Simulation summary

Hf3ZrC4 in Pm-3m (gap: HSE06, wavelength: 248, period: 100, width: 30, height: 150) was studied in Meep, on PBEsol, where its ER of the wire-grid polarizer (WGP) at 248 nm equals 38.0 dB and its transmittance of the wire-grid polariser at a wavelength of 248 nm equals 43 %.
Within Meep, on r2SCAN, Sc4Bi3Se in R-3m, rhombohedral is found to have an ER of the wire-grid polarizer (WGP) at 248 nm of 29.4 dB and a transmittance of the wire-grid polariser at a wavelength of 248 nm of 45 %.
NiAs-type platinum monobismuthide was studied in Meep, on r2SCAN, where its ER of the wire-grid polarizer (WGP) at 248 nm equals 23.6 dB and its transmittance of the wire-grid polariser at a wavelength of 248 nm equals 46 %.
Within Meep, on r2SCAN with the gap of VASP's G₀W₀@r2SCAN, inverse spinel diiron nickel tetraoxide in Imma, orthorhombic (gap: G0W0, wavelength: 248, period: 100, width: 30, height: 150) is found to have an ER of the wire-grid polarizer (WGP) at 248 nm of 20.1 dB and a transmittance of the wire-grid polariser at a wavelength of 248 nm of 45 %.